According to r²SCAN, the (10-13) surface of Sc2Re3Os [P63/mmc] has a surface energy γ of 2.71 J m⁻².

At the r²SCAN level, the (1 3 0) facet of PdMg2Ba [Cmcm, No. 63] shows a surface energy γ of 0.64 J m⁻².

According to r²SCAN, the (1 0 1) facet of RuTcV6 [I4/mmm, No. 139] has a surface energy γ of 3.35 J m⁻².

At the r²SCAN level, the (-111) surface of In5Al7S18 [P1] shows a surface energy γ of 0.49 J m⁻².

At the r²SCAN level, the (11-20) surface of Zr9Ta7N24 [R3] shows a surface energy γ of 1.61 J m⁻².

According to r²SCAN, the (1 5 1) facet of Ga2W [Cmcm, No. 63] has a surface energy γ of 1.79 J m⁻².

At the r²SCAN level, the (0001) facet of Hf3SiC2 [P6_3/mmc, No. 194] shows a surface energy γ of 2.45 J m⁻².

According to r²SCAN, the (0 1 0) facet of Zn2AuPd8 [C2/m, No. 12] has a surface energy γ of 1.61 J m⁻².

According to r²SCAN, the (100) surface of GdTiO3 [Pnma] has a surface energy γ of 1.33 J m⁻².

At the r2SCAN+rVV10 level, the (1 0 0) facet of Al5Ag3S9 [P2_1, No. 4] shows a surface energy γ of 0.30 J m⁻².

At the r2SCAN+rVV10 level, the (0 1 0) facet of Au2PtCs2 [Cmce, No. 64] shows a surface energy γ of 0.29 J m⁻².

At the r²SCAN level, the (10-11) facet of IrPd3Te4 [P-3m1, No. 164] shows a surface energy γ of 0.51 J m⁻².

According to r²SCAN, the (1 0 1) facet of Ga3Mn [P4_2/mnm, No. 136] has a surface energy γ of 1.04 J m⁻².

According to r²SCAN, the (01-11) facet of Sn2InCuPt2Hf3 [P3m1, No. 156] has a surface energy γ of 1.72 J m⁻².

According to r²SCAN, the (0 0 1) facet of AlReTi2 [Pmma, No. 51] has a surface energy γ of 1.90 J m⁻².

At the r²SCAN level, the (01-11) surface of ThCu2As2 [P-3m1] shows a surface energy γ of 0.61 J m⁻².